First-principles data

formula & symmetry & method & density of states within about 0.4 eV of the Fermi energy [states/eV per atom] & E$_{mix}$ (ref. Cu$_{3}$SbSe$_{4}$ and Cu$_{3}$BiSe$_{4}$, both Pmm2) [meV atom⁻¹] \\
\hline
Cu$_{6}$BiSbSe$_{8}$ & Amm2 & DFT-r2SCAN & 0.547 & -1.777 \\